Calculations on AgMg(SeO₃)₂ [C2/m, monoclinic] with DFT (r2SCAN) yield a CBM effective mass of 3.60 m_0.